| Compound | Symmetry | Method | Magnetic moment per atom [μB per atom] |
|---|---|---|---|
| IrLiP2 | P63/mmc | HSEsol | 0.00 |
| MoSnO4 | I41md | r2SCAN+U | 0.33 |
| CuAgBaSiSe4 | I-4 | r2SCAN+rVV10 | 0.00 |
| LuNiGe3 | Cmmm | r²SCAN | 0.00 |